Computed values

* clean Ru(0001), reaction Hf(NO3)4 → HfN4O11* + O* (in which further bonds part too), 1.01 nm² periodic slab model: optB88-vdW//r²SCAN+rVV10 (remark: not checked against measurements; other bonds change too) reaction energy before product desorption, relative to the separated reactants -6.58 eV
* H-transfer step from adsorbed CHCHO to the Mo(321) surface, CHCHO* → CCHO* + H*: r²SCAN+rVV10//rev-vdW-DF2 (remark: not checked against measurements) energy of reaction with all species adsorbed separately -0.79 eV